DFT (PBE) gives tetragonal SSn$_5$Te$_4$ in I4/mmm, tetragonal a heat of formation of -0.28 eV per atom. DFT (PBEsol) gives trigonal Cd$_2$F$_6$Hg in P-3m1, trigonal a heat of formation of -1.91 eV per atom. DFT (PBE) predicts that orthorhombic AsIn$_4$P$_3$ in Amm2, orthorhombic has a heat of formation of -0.23 eV per atom. PW91 predicts that KNbO2S in P4mm (remark: doubtful: it includes the strain energy of another functional's geometry) has a heat of formation of -2.03 eV per atom. TPSS predicts that rhombohedral CoNb$_2$NiSi$_2$ in R-3m, rhombohedral (remark: doubtful: it includes the strain energy of another functional's geometry) has a heat of formation of -0.10 eV per atom. DFT (PBE) predicts that MgZnS2 in R-3m has a heat of formation of -0.94 eV per atom. r2SCAN+rVV10 predicts that rhombohedral Mo$_3$Nb$_2$W$_2$ in R3m, rhombohedral (remark: doubtful: it includes the strain energy of another functional's geometry) has a heat of formation of 0.39 eV per atom. PBE+D3 predicts that trigonal AlAs$_3$GaIn in P3m1, trigonal has a heat of formation of -0.32 eV per atom. r2SCAN meta-GGA gives tetragonal Cd$_4$SeTe$_3$ in P4/mmm, tetragonal a heat of formation of -0.44 eV per atom. PET-OMat-S (machine-learned potential) predicts that orthorhombic Ag$_4$NbSc$_2$Ta in Pmm2, orthorhombic has a heat of formation of 0.13 eV per atom. DFT-LDA predicts that tetragonal Co$_2$P$_2$TiZr in P-4m2, tetragonal has a heat of formation of -1.09 eV per atom. DFT-LDA gives monoclinic Al$_2$GaInSe$_6$ in Cm, monoclinic a heat of formation of -0.60 eV per atom.